DFT results

r2SCAN+SOC predicts that the (11-20) surface plane of V3WAl2C2 (#156) (slab thickness = 4.4 Å) has a mean density of states in a window of roughly ±0.2 eV centred on EF of 0.419 states/eV per atom.